1. MnZr2N3 [Immm]: DFT-r2SCAN imaginary part of the interband dielectric function at 0.5 eV 32, imaginary part of the interband dielectric function at 0.75 eV 18, imaginary part of the interband dielectric function at 1 eV 9.6, imaginary part of the interband dielectric function at 1.25 eV 6.0, imaginary part of the interband dielectric function at 1.5 eV 6.1, imaginary part of the interband dielectric function at 2 eV 11
2. Cs5PS4Cl2 [Amm2, orthorhombic]: r2SCAN+rVV10 conduction-band effective mass 1.20 m_0
3. NbC2H6SeCl5 [Cmc21, orthorhombic]: r2SCAN+rVV10 ΔE_hull 20 meV/atom, cohesive energy Ec 3.77 eV atom⁻¹, D_calc 2.48 g/cm3
4. Ca3AlAs3 [Cmce, orthorhombic]: r2SCAN+rVV10 Bader partial charge averaged over Ca sites 1.44 e, Bader partial charge averaged over Al sites 1.97 e, Bader partial charge averaged over As sites -2.10 e